Calculated properties

1. NaH3O2 (Pbca), sheet, 1 layer: rVV10 effective mass of electrons 0.64 m_0